A-type Y2O3 (P-3m1), Er substituting for Y, 1 in 12 by DFT-PBEsol (remark: doubtful) => calculated largest spacing between adjacent energy levels near the Fermi level 2.738 eV [experimental value: undoped Y2O3 (cubic, Ia-3): band gap = 5.6 eV]
AlGaInSb3 (Amm2) by DFT-r2SCAN => DOS within ~0.4 eV of EF 0.324 states/eV per atom
HfMnF6 (Fm-3m), point defect Ta_Hf, 1 of 4 replaced by DFT-r2SCAN => total spin moment ms of the cell 21 Bohr magnetons, largest local magnetic moment (spin contribution) 4.446 Bohr magnetons
(11-20)-oriented CrFrSe2 surface (R-3m), 3.9 Å slab by DFT-r2SCAN => specific surface energy 0.19 J/m2
BSe (P-3m1) by DFT (LDA) => conduction-band effective mass 0.33 m₀
Pd5Sn7 (I4mm), neutral Pd vacancy (5-fold site), 36-atom cell, Sn-rich by DFT-PBEsol => defect formation energy -0.01 eV
PdRh3Y4 (P4/mmm), point defect Pt_Rh (site 3 of 3), 1 of 12 replaced by DFT-HSE06 => DOS within ~0.4 eV of EF 0.450 states/eV per atom
PtCaP (Pmc2_1), point defect B_i^×, 24-atom cell, μi = μi(pure element) by DFT-HSE06 (remark: doubtful: it includes the strain energy of another functional's geometry) => defect formation energy 2.61 eV
TaWN (P31m), (10-10) surface, 13.5 Å film by DFT-PBEsol => work function Φ 4.28 eV
AlCu3Pt4 (C2/m) by r2SCAN+SOC (remark: doubtful: it includes the strain energy of another functional's geometry) => formation energy -0.45 eV/atom
(100)-oriented AlGa3BAs5 surface (Imm2), 3.8 Å slab by r2SCAN+D3(BJ) => electron affinity χ 3.78 eV
AlIn2PAs2 (P1), point defect Si_Al (next to 4 As), 1 of 4 replaced by M11 => calculated electronic gap between occupied and empty levels 0.000 eV
Sn3AgRh4Sr2 (P-4m2), point defect Sn_Rh^× (site 1 of 3), 30-site supercell by DFT-r2SCAN => DOS within ~0.4 eV of EF 0.503 states/eV per atom
Rh3Co7 (Amm2) by DFT-PBEsol => DOS within ~0.2 eV of EF 1.130 states/eV per atom, spin polarization around the Fermi energy -17.48 %, largest local magnetic moment (spin contribution) 1.793 Bohr magnetons
InCsBr3 (P-1), point defect S_Br (site 1 of 3), 1 of 18 replaced by DFT-r2SCAN => total spin moment ms of the cell 1 Bohr magnetons, largest local magnetic moment (spin contribution) 0.290 Bohr magnetons
Ni4Fe5Mn (P4/mmm) by DFT-PBEsol => DOS within ~0.4 eV of EF 1.061 states/eV per atom, spin polarization around the Fermi energy 5.74 %, largest local magnetic moment (spin contribution) 2.471 Bohr magnetons